Computed values

Q: What does HSE06 give for ordered Si<sub>0.5</sub>Ge<sub>0.5</sub>O<sub>2</sub> (I-4)?
A: The onset of strong absorption (10 per μm) is 7.953 eV, the reflectance at 589 nm is 3.686 %, the refractive index at 589 nm is 1.475, the extinction coefficient at 589 nm is 0.000 and the refractive index at 193 nm is 1.604.

Q: What does r2SCAN give for In substituting for Ge (site 1 of 4) in Ge3C2 (I-4m2) (3.33% In)?
A: The lattice constant a is 3.372 Å, the lattice constant c is 24.37 Å, the mean distance from the doped site to its 4 nearest neighbours is 2.202 Å and the change in volume per atom is 1.091 %.

Q: What does BEEF-vdW give for Fe<sub>3</sub>PdTi<sub>4</sub> (P4/mmm)?
A: The density of states within about 0.4 eV of the Fermi level is 0.863 states/eV per atom, the spin polarisation near the Fermi level is 20.61 % and the largest spin moment on one atom is 0.659 μB.

Q: What does rMS-RPBEl give for the C<sub>2</sub>OTi<sub>6</sub> (001) surface (P4<sub>2</sub>/mnm) (13.7 Å film)?
A: The work function is 2.99 eV.

Task: estimate the HSE06+D3 result for an isolated sheet of Se<sub>2</sub>Te (R-3m) (1 layer).
Answer: calculated smallest direct gap 1.510 eV

Task: estimate the r²SCAN+rVV10 result for an isolated sheet of ordered GeS<sub>0.5</sub>Te<sub>0.5</sub> (Pmc2<sub>1</sub>) (1 layer).
Answer: cleavage energy 0.45 J/m2

Q: What does HSE06 give for the CuO<sub>6</sub>Ru<sub>2</sub> (100) surface (P4<sub>2</sub>/mnm) (9.0 Å film) (remark: doubtful)?
A: The electron affinity is 6.57 eV.

Q: What does PBEsol give for the theta-Al<sub>2</sub>O<sub>3</sub> (100) surface (17.2 Å film)?
A: The electron affinity is 2.52 eV.
Experiment gives Al2O3 (phase not stated) an electron affinity of 1.92 eV.